First-principles data

[r²SCAN] B1 C1 Ti2 (Cmcm): volume = 10.5 Å³/atom